DFT results

compound; symmetry; case; functional; volume [Å³/atom]
ScInHfS5; I4_1/amd, no. 141; -; r²SCAN+rVV10; 23
PdGa2O3; R3m; -; r2SCAN; 12
Zr2TiN4; Pca21; no spin; r2SCAN; 11
Na2FeIrO6; P2_1/c, no. 14; -; r²SCAN+U; 11
LaHfFe2; P2_1/m, no. 11; -; r2SCAN; 20
LiHoCdP2; Pnma; -; r2SCAN; 20
Ni3Si2O5(OH)4; P31m; -; r²SCAN+U; 10
Mg7Si2Sb2; Cmm2, no. 35; -; r2SCAN; 25
AlTiN; P4/nmm; -; r2SCAN; 12
Zn2Be3O3Te2; P321, no. 150; -; r2SCAN; 19
Ti5Fe6Ga; Cmmm, no. 65; -; r2SCAN; 12
GeMoSe5; P-1, no. 2; -; r²SCAN+rVV10; 27